Computed values

| formula | system | method | remark | result |
|---|---|---|---|---|
| γ-TiAl(110) (Al-terminated) with an atomic Ti adlayer | A = 1.37 nm² | rev-vdW-DF2 | lies above a mixture of thinner and denser layers in rev-vdW-DF2; the program warned about an electronic state | φ (coverage 7.3 nm⁻²) 3.61 eV; mean Bader charge per adsorbate at 7.3 per nm² 0.42 e; φ (coverage 8.8 nm⁻²) 3.72 eV; mean Bader charge per adsorbate at 8.8 per nm² 0.40 e |
| TMS-functionalized α-cristobalite SiO2(101) with 2.4 O-TMS and 2.4 OH per nm² | C atom (in C2HF3O2; bonded to 2 O and C, and to C of the surface) of reacted CF3COOH (turned into C3H4F3O2 (with CH3 from the slab, on Si)), coverage 0.61 × 10¹⁴ cm⁻² | HSE06 ΔSCF on r2SCAN+rVV10 geometries | not checked against measurements; one of several forms of this termination; other products may be lower | C 1s BE shift (reference: C attached to C and 2 O in CF3COOH vapor) -2.89 eV |